First-principles data

individual cobalt atom adsorbed on the (111) surface of nickel under an equibiaxial compressive strain of 1.5% by RPBE (remark: the same calculation in r2SCAN+rVV10 missed its lab check on metal adatoms) -> adatom binding energy relative to the free atom (negative = bound) -3.087 eV